Simulation summary

CsRbK<sub>2</sub>Pt<sub>2</sub>Te<sub>4</sub> (C2), +1% (010) biaxial strain by PET-OMat-S (machine-learned potential) -> strain-induced change in total energy 1.352 meV per atom, direction-averaged in-plane stress σ<sub>ip</sub> (positive for tension) 0.593 GPa
BaCaSr<sub>2</sub>Zn<sub>2</sub>Bi<sub>4</sub> (Cm), +3% (001) biaxial strain by r²SCAN -> strain-induced change in total energy 10.78 meV per atom, direction-averaged in-plane stress σ<sub>ip</sub> (positive for tension) 1.710 GPa
cesium copper fluoride CsCuF<sub>6</sub> (R-3), +0.5% (10-10) biaxial strain by PET-OMAD-S (machine-learned potential) -> strain-induced change in total energy 0.079 meV per atom, direction-averaged in-plane stress σ<sub>ip</sub> (positive for tension) 0.159 GPa
ZrSn<sub>2</sub>S<sub>4</sub>Se<sub>2</sub> (C2/m), +3% (001) biaxial strain by r²SCAN+D3(BJ) -> strain-induced change in total energy 17.97 meV per atom, direction-averaged in-plane stress σ<sub>ip</sub> (positive for tension) 3.863 GPa
K2NiF4-type Ca<sub>2</sub>GeO<sub>4</sub> (I4/mmm), +1.5% axial strain along [110] at fixed cross-section by TPSS -> strain-induced change in total energy 1.715 meV per atom, σ<sub>uniaxial</sub> (tensile > 0) 3.492 GPa
aluminum nitride AlN (Fm-3m), -3% axial strain along [110] at fixed cross-section by PET-MAD-S 1.6 (machine-learned potential) -> strain-induced change in total energy 13.96 meV per atom, σ<sub>uniaxial</sub> (tensile > 0) -18.74 GPa
C<sub>13</sub>H<sub>10</sub>N<sub>4</sub>O<sub>5</sub> (C2), -1.5% (010) biaxial strain by rVV10 -> strain-induced change in total energy 0.546 meV per atom, direction-averaged in-plane stress σ<sub>ip</sub> (positive for tension) -0.621 GPa
Mn2CoIn (F-43m), +3.6% biaxial strain in the (001) plane, other dimensions held by PET-OMat-S (machine-learned potential) -> strain-induced change in total energy 35.53 meV per atom, direction-averaged in-plane stress σ<sub>ip</sub> (positive for tension) 9.151 GPa
intermetallic NiAl<sub>4</sub> (I4/m), +2.4% (001) biaxial strain by PET-OMat-S (machine-learned potential) -> strain-induced change in total energy 6.919 meV per atom, direction-averaged in-plane stress σ<sub>ip</sub> (positive for tension) 3.168 GPa
nickel antimonide Ni<sub>3</sub>Sb<sub>2</sub> (Ibam), -1% (001) biaxial strain by SevenNet-0 (machine-learned potential) -> strain-induced change in total energy 1.548 meV per atom, direction-averaged in-plane stress σ<sub>ip</sub> (positive for tension) -1.578 GPa
aluminum indium bismuth selenide AlInBi<sub>4</sub>Se<sub>8</sub> (P2/m), +1% uniaxial strain parallel to [100] by CHGNet 0.3.0 (machine-learned potential) -> strain-induced change in total energy 0.178 meV per atom, σ<sub>uniaxial</sub> (tensile > 0) 0.199 GPa
SbS (P-3m1), -0.5% (0001) biaxial strain by PET-OMat-S+D3(BJ) (machine-learned potential) -> strain-induced change in total energy 0.290 meV per atom, direction-averaged in-plane stress σ<sub>ip</sub> (positive for tension) -0.371 GPa
silver zinc gallium sulfide AgZnGaS<sub>3</sub> (Cm), -2% (001) biaxial strain by PET-OMAD-S (machine-learned potential) -> strain-induced change in total energy 4.750 meV per atom, direction-averaged in-plane stress σ<sub>ip</sub> (positive for tension) -1.892 GPa
cubic Mg<sub>2</sub>Ge, +2% (111) biaxial strain, out-of-plane dimension fixed by GGA-PBEsol -> strain-induced change in total energy 6.688 meV per atom, direction-averaged in-plane stress σ<sub>ip</sub> (positive for tension) 2.455 GPa
lead cadmium tin selenide Pb<sub>6</sub>CdSnSe<sub>8</sub> (P2/m), -1% uniaxial strain parallel to [100] by GGA-PBEsol -> strain-induced change in total energy 0.427 meV per atom, σ<sub>uniaxial</sub> (tensile > 0) -0.469 GPa
intermetallic Fe<sub>2</sub>Pd<sub>5</sub> (C2/c), -0.8% uniaxial strain parallel to [010] by MACE-MPA-0 (machine-learned potential) -> strain-induced change in total energy 0.449 meV per atom, σ<sub>uniaxial</sub> (tensile > 0) -1.227 GPa